1. amorphous HfO2 with 6.7 OH per nm², reaction Hf(NMe2)4 → HfC8H24N4(H)* (in which the surface's O-H bond parts, with what it took from the surface in brackets; Hf(NMe2)4 = tetrakis(dimethylamido)hafnium) at a full inhibitor layer of phenylphosphonic acid (bound by PhPO3H2 + OH* → PC6H5O3* + H* + H2O; 3.3 per nm²), less one molecule per cell,, 1.19 nm² cell, gas at 10 Pa: transition-state theory on ωB97M-V//r²SCAN+rVV10 (remark: not checked against measurements; from a constrained structure, not a true saddle; one patch of a glass that a learned potential made; the top may be a constrained point on the way into the layer; with estimated vibrations) log10 of the rate constant of the reaction from the adsorbed state in s⁻¹ (250 °C) 4.8
2. clean TiN(100), reaction RuO4 → RuO3* + O* at a full inhibitor layer of butyltrihydroxysilane (bound by Si(nBu)(OH)3 → SiC4H11O3* + ½ H2; 5.6 per nm²), 1.78 nm² cell, gas at 10 Pa: transition-state theory on optB88-vdW//r²SCAN+rVV10 (remark: not checked against measurements; from a constrained structure, not a true saddle; the final products' energy is unknown; with estimated vibrations) log10 of the net rate per site in s⁻¹, ignoring competing reactions (150 °C) -37.6, log10 of the net rate per site in s⁻¹, ignoring competing reactions (250 °C) -30.5, log10 of the net rate per site in s⁻¹, ignoring competing reactions (350 °C) -25.7
3. bare W(110), reaction Si(OH)(OtBu)3 → Si(OH)(OtBu)2* + OtBu* (Si(OH)(OtBu)3 = tris(tert-butoxy)(hydroxy)silane) at a full inhibitor layer of butanethiol (bound by BuSH → C4H9S* + ½ H2; 6.1 per nm²), less one molecule per cell,, 1.48 nm² cell, gas at 10 Pa: transition-state theory on optB88-vdW//r²SCAN+rVV10 (remark: not checked against measurements; a surface atom is drawn up, over an unknown barrier; from a constrained structure, not a true saddle; the final products' energy is unknown; the reference layer relaxed to a lower form; with estimated vibrations) log10 of the net rate per site in s⁻¹, ignoring competing reactions (150 °C) -76.8, log10 of the net rate per site in s⁻¹, ignoring competing reactions (250 °C) -62.9, log10 of the net rate per site in s⁻¹, ignoring competing reactions (350 °C) -53.5
4. amorphous SiO2 with 4.1 OH per nm², carrying the product of O-H* + WCl5 → O-WCl4* + HCl, reaction WCl4* + H2 → WHCl3* + HCl, 1.45 nm² cell: r²SCAN+rVV10 (remark: not checked against measurements; one patch of a glass that a learned potential made; the precursor's own reaction is doubtful; the slab has a lower form) reaction energy (from the separated reactants to the adsorbed products) 0.82 eV, reaction energy (from the separated reactants to the separated products) 1.25 eV, desorption energy of the gaseous product 0.43 eV
5. pristine Cu(111), reaction Hf(NMe2)4 → C8H23HfN4* + H* (by C-H scission; Hf(NMe2)4 = tetrakis(dimethylamido)hafnium) at a full inhibitor layer of butanoic acid (bound by nPrCOOH → C4H7O2* + ½ H2; 6.1 per nm²), 1.48 nm² cell, gas at 10 Pa: transition-state theory on optB88-vdW//r²SCAN+rVV10 (remark: not checked against measurements; a surface atom is drawn up, over an unknown barrier; from a constrained structure, not a true saddle; the final products' energy is unknown; with estimated vibrations) log10 of the net rate per site in s⁻¹, ignoring competing reactions (150 °C) -39.9, log10 of the net rate per site in s⁻¹, ignoring competing reactions (250 °C) -33.3, log10 of the net rate per site in s⁻¹, ignoring competing reactions (350 °C) -28.8
6. pristine Ru(0001), reaction Ru(tmm)(CO)3 → C7H5O3Ru* + H* (by C-H scission; Ru(tmm)(CO)3 = tricarbonyl(trimethylenemethane)ruthenium) at a full inhibitor layer of acetone (bound by acetone → C3H5O* + ½ H2; 4.4 per nm²), less one molecule per cell,, 1.57 nm² cell, gas at 10 Pa: transition-state theory on rev-vdW-DF2//r²SCAN+rVV10 (remark: not checked against measurements; a lower path may exist; an unconfirmed saddle; the inhibitors move aside, over an unknown barrier; with estimated vibrations) log10 of the rate constant of the reaction from the adsorbed state in s⁻¹ (250 °C) 5.6